First-principles data

- ordered Cd0.5Hg0.5S0.5Te0.5 (P4/mmm, tetragonal): WC average DOS within approximately ±0.2 eV of the Fermi level 0.296 states/eV per atom, average Fermi velocity 7.139 10⁵ m/s
- HgMg2S3 (P6_3mc, hexagonal): PBE effective mass of electrons 0.17 m_e